{"compound": "tetragonal BaOsB", "space_group": "P4/nmm", "system": "(001) slab", "method": "r2SCAN", "remark": "on (001), next to Ba", "energy barrier for dissociating gaseous CH₄ on the surface (r²SCAN) [eV]": 1.236, "TS energy for CH₄ bond scission calculated with the r2SCAN meta-GGA [eV]": 1.24}
{"compound": "Rb2HgO2", "space_group": "I4/mmm", "method": "r2SCAN", "bulk modulus [GPa]": 29}
{"compound": "monoclinic Hg₂O(NO₃)", "space_group": "P2₁/c", "method": "r2SCAN+D4", "E_form [eV/atom]": -0.4}
{"compound": "monoclinic Ba₂₄Sc₂₃O₅₆(AsO₄)", "space_group": "Pm", "method": "HSE06", "computed Eg [eV]": 3.3}
{"compound": "hexagonal HfRhGe", "space_group": "P-62m", "system": "(11-21) slab", "method": "RPBE", "DFT-RPBE CO adsorption energy [eV]": -1.269}
{"compound": "spinel tin(IV) nitride", "space_group": "Fd-3m", "method": "the study of doping limits (r2SCAN, against HSE06's band edges)", "n-type Fermi-level pinning position below the conduction band edge [eV]": -1.92, "p-type pinning energy relative to the VBM [eV]": 0.59}
{"compound": "Sc2(CN2)3", "space_group": "R-3c", "system": "interstitial Al", "method": "r2SCAN", "net cell magnetic moment change ΔM for one added Al atom [Bohr magnetons]": 1}
{"compound": "Sc2ZrN3", "space_group": "C2/m", "method": "r2SCAN", "E_form [eV/atom]": -2.1}
{"compound": "YSc7In24S48", "space_group": "R3", "method": "r2SCANh", "net magnetization [μB per atom]": 0.0}
{"compound": "3C-carborundum", "method": "r2SCAN", "net magnetization [μB per atom]": 0.0}
{"compound": "orthorhombic ordered Hg₀.₂₅Zn₀.₇₅S", "space_group": "Pmn2₁", "method": "r2SCANh", "atomic volume [Å^3/atom]": 21}
{"compound": "Li3SnB5O10", "space_group": "P-1", "method": "r2SCAN", "electron polaron level depth (E_CBM − ε_pol) [eV]": 2.93, "stabilization energy due to electron self-trapping [eV]": 1.18}
{"compound": "rhombohedral Ca₁₂Bi₇Ge₁₂SbO₄₈", "space_group": "R-3", "method": "r2SCANh", "remark": "with spin-orbit coupling", "decomposition energy (negative if stable) [meV per atom]": 63}
{"compound": "monoclinic BaMnGaF₇", "space_group": "C2/c", "method": "r2SCAN+U", "net magnetization [μB per atom]": 0.0}
{"compound": "chalcopyrite Ga₀.₅Al₀.₅As", "space_group": "I-42d", "method": "r2SCAN", "mass per unit volume [g/cm^3]": 4.49, "decomposition energy (negative if stable) [meV per atom]": 4}
{"compound": "orthorhombic Y₂TiO₅", "system": "(210) slab", "method": "r2SCAN", "VBM depth below vacuum [eV]": 6.6}
{"compound": "tetragonal UNiIr₂", "space_group": "P4/mmm", "method": "r2SCAN", "net magnetization [μB per atom]": 0.1}
{"compound": "rhombohedral InSnCl₃", "space_group": "R-3", "method": "vdW-DF-cx", "atomic volume [Å^3/atom]": 30}
{"compound": "trigonal Hg₂CdSe₂S", "space_group": "P3m1", "method": "r2SCAN+rVV10", "mass per unit volume [g/cm^3]": 7.05, "decomposition energy (negative if stable) [meV per atom]": 35, "cohesive energy (E_coh) [eV/atom]": 2.28}
{"compound": "orthorhombic LuCoC₂", "space_group": "Amm2", "method": "r2SCAN+rVV10", "bulk modulus [GPa]": 194}
{"compound": "orthorhombic RbBiZnTe₃", "space_group": "Cmcm", "method": "r2SCAN+rVV10", "net magnetization [μB per atom]": 0.0}
{"compound": "hexagonal Ti₂AlB₆", "space_group": "P6/mmm", "method": "r2SCAN", "bulk modulus [GPa]": 234}
{"compound": "cubic ordered In₀.₈₇₅Al₀.₁₂₅As", "space_group": "F-43m", "method": "r2SCAN+rVV10", "E_form [eV/atom]": -0.4}
{"compound": "aragonite CaCO3", "space_group": "Pnma", "method": "r2SCAN+U ΔSCF, scaled to measurement", "estimated E_abs (Ce³⁺, lowest 4f→5d) [eV]": 3.64}
{"compound": "tetragonal tantalum heminitride", "space_group": "P4₂/mnm", "system": "(211) slab", "method": "r2SCAN", "surface energy σ [J m-2]": 2.5}
{"compound": "tetragonal Sr₁₀MnRu₄O₂₀", "space_group": "I4/m", "method": "r2SCAN", "remark": "the magnetic order is undecided", "largest local moment [Bohr magnetons]": 3.13, "saturation magnetisation μ_0M_s [T]": 0.32, "absolute value of the spin polarization at EF [%]": 98, "energy gain of the FM state over the most stable alternative spin configuration [meV per magnetic atom]": 2}
{"compound": "tetragonal ThPt₂Al₂", "space_group": "P4/nmm", "system": "(100) slab", "method": "r2SCAN", "work function Φ [eV]": 4.1}
{"compound": "monoclinic BaBi₂O₄", "space_group": "C2/m", "system": "O self-interstitial (Oᵢ)", "method": "r2SCAN+rVV10, against HSE06's band edges", "position of the defect's donor level below E_CBM [eV]": 2.77, "acceptor CTL w.r.t. VBM [eV]": 1.80, "trap depth of the deepest defect level, relative to the nearest band edge [eV]": 1.80}
{"compound": "tetragonal Cd₄BeSe₅", "space_group": "I-4", "method": "LDA", "Eb (hydrogenic donor) [meV]": 10.7, "donor Bohr radius [angstrom]": 62.7, "ε_static (point-charge screening)": 10.8}
{"compound": "Mg2SiO4", "space_group": "Fd-3m", "method": "HSE06", "smallest vertical energy difference, up to 5 eV, between the electron band and the next band near the conduction band edge in HSE06 [eV]": 1.89}
{"compound": "TaSe3", "space_group": "P21/m", "system": "(100) surface", "method": "rev-vdW-DF2", "surface energy σ [J m-2]": 0.3}
{"compound": "tetragonal AgCuCdSiTe₄", "space_group": "I-4", "method": "r2SCAN with spin-orbit coupling", "linear spin-splitting coefficient at the conduction band minimum (r2SCAN) [eV Å]": 0.10, "relative weight of the Rashba component in the r2SCAN conduction-band-edge spin texture [%]": 0.00, "fraction of the CBM spin texture along a single axis (r2SCAN) [%]": 50, "overall proportion of CBM spin polarization along one axis from r2SCAN [%]": 50, "r2SCAN VBM valley splitting [meV]": 0.000}